First-principles data

| formula | space group | system | theory | remark | result |
|---|---|---|---|---|---|
| TiAu3Zn2 | P4/mmm | - | r2SCAN+D3(BJ)-ATM | - | density of states N(E) averaged over approximately E$_F$ ± 0.2 eV 0.428 states/eV per atom; DOS spin polarization near E$_F$ 8.72 %; maximum spin magnetic moment on a single atom 0.849 μB |
| C54-titanium disilicide | - | point defect Mg$_{Ti}$, 25% Mg | LDA | doubtful: the average over energy may be far from the value at the Fermi level itself, and can even change the other way | density of states N(E) averaged over approximately E$_F$ ± 0.4 eV 0.375 states/eV per atom |
| Ta2Mo3CrC6 | P3m1 | Si substituting for C (site 1 of 6), 1 in 24 | r2SCAN+SOC | - | density of states N(E) averaged over approximately E$_F$ ± 0.4 eV 0.446 states/eV per atom |
| rhombohedral SnSi$_8$C | R3m | - | SCAN+rVV10 | doubtful: it includes the strain energy of another functional's geometry | formation energy 0.3 eV/atom |
| MgRh2Zn2 | P4/mbm | - | MS-PBEl | - | density of states N(E) averaged over approximately E$_F$ ± 0.2 eV 0.343 states/eV per atom |
| (010) orthorhombic LaScC surface | Pmmn | 4.6 Å film | GGA-PBEsol | - | density of states N(E) averaged over approximately E$_F$ ± 0.2 eV 1.129 states/eV per atom |
| Ba2InPbP | P21/m | - | GGA-PBEsol | without LO-TO splitting | highest optical phonon frequency at Γ 312 1/cm |
| beta′-MoO3 | P21/c | Te substituting for Mo (site 1 of 2), 1 in 8 | r²SCAN | doubtful: the cell isn't fully relaxed | substitution energy 5.0 eV |
| Hf3ZrS2Se6 | Cm | neutral S vacancy (next to 2 Hf and 1 Zr), 36-atom cell | HSE06+D3(BJ) | - | calculated largest spacing between adjacent energy levels near the Fermi level 1.472 eV; calculated energy separation between the highest filled and lowest empty states 0.000 eV |
| tetragonal MgPt$_2$In | I4/mmm | - | PET-OMat-S (machine-learned potential) | - | average volume per atom 17 A^3/atom |
| NiCuSn2 | Pmma | Zn substituting for Ni, 1 in 8 | HSE06 | - | density of states N(E) averaged over approximately E$_F$ ± 0.4 eV 0.357 states/eV per atom |
| (100) tetragonal Zr$_2$AgAl$_2$ surface | P4/mbm | 13.2 Å film | r2SCAN+SOC | - | calculated band gap 0.0 eV |
| orthorhombic PtAgHg$_3$Cu$_3$ | Pmmm | - | r²SCAN | doubtful: the cell and its end members may not have kept one structure | ΔE$_{mix}$ vs. Pmmm PtHg$_4$Cu$_3$ and Pmmm PtAg$_4$Cu$_3$ -9.204 meV atom⁻¹ |
| monoclinic ordered Hf$_{0.5}$Ti$_{0.5}$Br$_{2.5}$I$_{0.5}$ | Cm | - | r²SCAN | doubtful: it includes the strain energy of another functional's geometry | ΔE$_{mix}$ vs. Amm2 Ti$_2$Br$_5$I and Amm2 Hf$_2$Br$_5$I -50.22 meV atom⁻¹ |
| NbRh2Al | - | (110) film, about 8 Å thick, with Ga for the outermost Al | GGA-PBEsol | - | mean NN distance 2.578 Å; thickness t measured between outermost atomic centres 6.574 Å; distance from a substituent to the closest unsubstituted atom of the slab 2.607 Å |
| (010) orthorhombic Pt$_5$Pd$_4$ surface | Immm | 8.3 Å film | GGA-PBEsol | - | calculated band gap 0.0 eV |